First-principles data

gas-phase reaction Ru(EtCp)Me(CO)2 + SiH4 → Ru(EtCp)H(CO)2 + SiH3Me; transition-state theory on r2SCAN-D4//PBE0-D3(BJ) (remark: not checked against measurements; oxidative addition wasn't searched); log10(k′/s⁻¹), with k′ the pseudo-first-order rate constant at 100 Pa co-reactant and 200 °C -19.4; log10(k′/s⁻¹), with k′ the pseudo-first-order rate constant at 100 Pa co-reactant and 300 °C -15.6; log10(k′/s⁻¹), with k′ the pseudo-first-order rate constant at 100 Pa co-reactant and 400 °C -12.9
gas-phase reaction ZnH2 + NH3 → ZnH(NH2) + H2; transition-state theory on PBE0-D3(BJ) (remark: not checked against measurements; the barrier from the reactants' complex may be much higher); log10(k′/s⁻¹), with k′ the pseudo-first-order rate constant at 100 Pa co-reactant and 200 °C -5.8; log10(k′/s⁻¹), with k′ the pseudo-first-order rate constant at 100 Pa co-reactant and 300 °C -4.0; log10(k′/s⁻¹), with k′ the pseudo-first-order rate constant at 100 Pa co-reactant and 400 °C -2.7